Calculated properties

r2SCAN+rVV10 run on hexagonal CdS(0001)B/InP(111)A stack, coincidence cell 2 finished: work of separation = 1.65 J/m², shortest distance across = 2.50 Å, interface dipole = -0.0640 eV
r2SCAN+rVV10 run on TiAl3(101)/TiSb2(110) stack finished: work of separation = 2.53 J/m², shortest distance across = 2.61 Å, contact potential = -0.353 eV
r2SCAN+rVV10 with HSE06 band edges run on ScVO4(101) with a RbO(011) overlayer finished: valence offset (film less substrate) = 2.53 eV, conduction offset (film less substrate) = 1.89 eV
r2SCAN+rVV10 run on Pm-3n V3Ge(100) on Fm-3m Al(111) finished: work of separation = 3.18 J/m², shortest distance across = 2.44 Å, contact potential = -0.294 eV
DFT-r2SCAN run on Mn5Co6Ga (Cmmm) finished: shear modulus = 121 GPa, Young's modulus = 302 GPa
r2SCAN+rVV10 with HSE06 band edges run on Fm-3m Mg2Ge(111) on F-43m BeTe(110) finished: valence offset (film less substrate) = 1.33 eV, conduction offset (film less substrate) = -0.632 eV
r2SCAN+rVV10 with HSE06 band edges run on TaRuSb(110) with a La2Hf2O7(110) overlayer finished: valence offset (film less substrate) = -3.37 eV, conduction offset (film less substrate) = 1.29 eV
r2SCAN+rVV10 run on Co2FeGa(110)/Ba3As14(010) stack finished: shortest distance across = 2.27 Å, interface dipole = 0.122 eV
r2SCAN+rVV10 run on β-W(110)/LaZn(110) stack finished: work of separation = 3.51 J/m², shortest distance across = 2.52 Å, contact potential = 0.847 eV
HSE06 with r2SCAN's spin-orbit shift run on BN on BiOBr finished: calculated lower sheet's gap = 3.08 eV, calculated upper sheet's gap = 5.65 eV
DFT-r2SCAN run on Pt3Hf/a-Al2O3 interface (remark: a learned potential made the glass; this method failed a lab check: effective work function on HfO₂) finished: effective work function = 4.89 eV
r2SCAN+rVV10 with HSE06 band edges run on MgI2 on ZrSSe finished: electron barrier from the lower sheet into the upper = 2.44 eV
r2SCAN+rVV10 run on RhSi(110)/LaLuO3(100) stack finished: shortest distance across = 1.66 Å, interface dipole = 2.27 eV
r2SCAN+rVV10 with HSE06 band edges run on SnO2(110) with an AgInO2(01-12) overlayer finished: valence offset (film less substrate) = 1.20 eV, conduction offset (film less substrate) = -0.0396 eV
r2SCAN+rVV10 run on SrCN2(01-12)/MgAl2O4(110) stack finished: work of separation = 1.11 J/m², shortest distance across = 1.94 Å, interface dipole = -1.34 eV
r2SCAN+rVV10 run on Au(100)/Y2Si2O7(110) stack finished: shortest distance across = 2.31 Å, interface dipole = 0.679 eV